DFT results

compound	symmetry	case	method	remark	specific surface energy [J m⁻²]	experiment
GaAlNP	P3m1	(11-20) slab, 5.3 Å film	PET-OMat-S (machine-learned potential)	-	0.63	-
θ-Al2O3	C2/m	(100) slab, 11.5 Å film	r²SCAN+D4	doubtful: it includes the strain energy of another functional's geometry	1.00	Al2O3 (phase not stated): mean surface energy 0.905 J/m² (face)
orthorhombic CsPbBr3	-	(010) slab, 9.1 Å film	PBE	doubtful: it includes the strain energy of another functional's geometry	0.16	-
SnGeO4	I41md	(110) surface, 4.6 Å film	PBE	doubtful: it includes the strain energy of another functional's geometry	0.75	-
Ga5P2As2Sb	Imm2	(100) surface, 4.0 Å film	PET-MAD-S 1.6 (machine-learned potential)	-	0.56	-
ZrSiC2	P3m1	(11-20) slab, 4.9 Å film	PBEsol	-	1.79	-
chalcopyrite ZnSnAs2	I-42d	(110) slab, 8.3 Å film	PBE	doubtful: it includes the strain energy of another functional's geometry	0.53	-
B2 ScRh	Pm-3m	(110) surface, 9.0 Å film	PBEsol	-	1.79	-
TiGeSi	C2/c	(001) surface, 6.5 Å film	PBE	doubtful: it includes the strain energy of another functional's geometry	1.65	-
cubic Ag2O	-	(111) slab, 10.9 Å film	PET-OMat-S+D3(BJ) (machine-learned potential)	-	0.73	-
orthorhombic NiGe	Pnma	(100) slab, 5.4 Å film	PBE	-	1.54	-
GeSiO4	P21	(001) surface, 14.1 Å film	r²SCAN	-	1.74	-
MgZnSe2	P3m1	(11-20) slab, 4.1 Å film	PBE+D3(BJ)	doubtful: it includes the strain energy of another functional's geometry	0.53	-
Y4AgHg2In	R-3m	(11-20) slab, 10.3 Å film	PET-MAD-S 1.6 (machine-learned potential)	-	1.04	-
Ir2Pd2GeSi	P3m1	(11-20) slab, 6.2 Å film	PET-OMAD-S (machine-learned potential)	-	1.74	-
CaF2-type CoSi2	-	(110) slab, 3.8 Å film	r²SCAN	doubtful: it includes the strain energy of another functional's geometry	1.81	-
MgSiN2	R3m	(11-20) slab, 9.2 Å film	PBEsol	-	1.03	-
FePd	R-3m	(10-10) surface, 5.4 Å film	MEAM (force field)	-	1.96	-
fcc Pd	-	(110) slab, 12.5 Å film	revPBE	doubtful: it includes the strain energy of another functional's geometry	1.43	Pd (fcc, Fm-3m): mean surface energy 2.1 J/m²
PtPdGe2	Pmn21	(100) slab, 7.3 Å film	PBE	doubtful: it includes the strain energy of another functional's geometry	1.12	-
wurtzite CdO	-	(11-20) slab, 5.5 Å film	MACE-MPA-0 (machine-learned potential)	-	0.75	CdO (Fm-3m): mean surface energy 0.5 J/m² (rough surface enthalpy from heat of dissolution of powder, heat of solution calorimetry)
Hf2NiCu	Amm2	(010) slab, 8.1 Å film	PBEsol	-	2.07	-
LiAgF2	P63/mmc	(11-20) slab, 4.4 Å film	PBEsol	-	0.57	-
W	Im-3m	(111) slab, 10.0 Å film	PBEsol	-	3.85	W (Im-3m): mean surface energy 2.8 J/m² (crystal-vapor)
CuPt-ordered GaAlAs2	R3m	(11-20) slab, 8.0 Å film	PBE	doubtful: it includes the strain energy of another functional's geometry	0.63	-
GaAl4P4As	Cm	(010) slab, 7.9 Å film	LDA	doubtful: it includes the strain energy of another functional's geometry	1.00	-
D03 Fe3Ga	Fm-3m	(110) slab, 6.0 Å film	PBEsol	-	2.27	-
SnGeSeTe	R3m	(11-20) surface, 6.3 Å film	PBEsol	-	0.44	-
Cs3BrI2	P4/mmm	(110) slab, 9.4 Å film	PBEsol	-	0.13	-
Ni3Sn2Bi2	C2/m	(001) slab, 15.7 Å film	PBEsol	-	0.79	-
InAlN2	P3m1	(11-20) slab, 8.3 Å film	PET-OMat-S (machine-learned potential)	-	1.33	-
W3Mo	Cmmm	(010) surface, 6.7 Å film	PET-MAD-S 1.6 (machine-learned potential)	-	3.39	-